HSE06 with r²SCAN's spin-orbit shift gives a phosphorene/W0.5Mo0.5S2 heterobilayer a calculated bandgap of W0.5Mo0.5S2 of 2.05 eV and a calculated bandgap of phosphorene of 1.55 eV.